Computed values

| Crystal | Space group | Functional | Result |
|---|---|---|---|
| CrMoF7 | C2/c | r²SCAN+U | formation energy -2.8 eV per atom |
| KTiF5 | I2_12_12_1 | PBEsol | ρ 2.75 g cm⁻³ |